First-principles data

derived from a calculation of effective masses (r²SCAN on HSE06+D3's structure, without spin-orbit coupling) gives HfS$_3$ (hafnium trisulfide) [#11] a r2SCAN electron effective mass along the lightest in-plane direction of 0.28 m₀ and an in-plane electron effective mass anisotropy m*$_{max}$/m*$_{min}$ (r2SCAN) of 3.9.
derived from a calculation of effective masses (r²SCAN on HSE06+D3's structure, without spin-orbit coupling) predicts that Hf$_5$Se$_2$S$_{13}$ [#11] has a r2SCAN electron effective mass along the lightest in-plane direction of 0.07 m₀ and an in-plane electron effective mass anisotropy m*$_{max}$/m*$_{min}$ (r2SCAN) of 714.2.